PBEsol+D3(BJ) predicts that a neutral F interstitial in Ge1 O8 Si1 Sn2 [#44] (36-atom simulation cell) has a total spin magnetic moment of the cell of 1 Bohr magnetons and a max. atomic spin moment m_s of 0.530 Bohr magnetons. DFT (PBEsol) gives a neutral Y-site vacancy (site 2 of 2) in In1 N8 Sc5 Y2 [#160] (48-atom simulation cell) (remark: doubtful) a total spin magnetic moment of the cell of 0.957 Bohr magnetons. DFT (PBEsol) predicts that a Ti dopant on a Zr site in Al1 O6 Sr2 Zr1 [#225] (on 1 of 4 sublattice sites) (remark: doubtful) has a total spin magnetic moment of the cell of 0.551 Bohr magnetons. r2SCAN+rVV10 gives a neutral O vacancy (site 2 of 3) in Rb4K2Fe2O5 [Cm] (26-atom cell) a total spin magnetic moment of the cell of 2 Bohr magnetons and a max. atomic spin moment m_s of 3.247 Bohr magnetons. r2SCAN+D3(BJ)-ATM gives Bi substituting for S in 1T-PtS2 [P-3m1] (1 in 18) (remark: doubtful) a total spin magnetic moment of the cell of 0.407 Bohr magnetons and a max. atomic spin moment m_s of 0.059 Bohr magnetons. DFT (r2SCAN) gives a neutral Ga vacancy (site 2 of 3) in InGa3Al3N7 [R3m] (42-atom cell) a total spin magnetic moment of the cell of 3 Bohr magnetons and a max. atomic spin moment m_s of 0.618 Bohr magnetons. DFT (PBEsol) gives a neutral In vacancy in Sc2InN3 [P2/m] (24-atom cell) (remark: doubtful: the moment doesn't fit the electron count, so bands are partly filled on this k-mesh) a total spin magnetic moment of the cell of 0.743 Bohr magnetons and a max. atomic spin moment m_s of 0.240 Bohr magnetons. DFT (r2SCAN) predicts that a neutral Mo vacancy in ScMo2Fe9 [R-3m] (36-atom cell) (remark: doubtful: a reported test of magnetic order or of stability may not show what is said of it) has a total spin magnetic moment of the cell of 54.02 Bohr magnetons.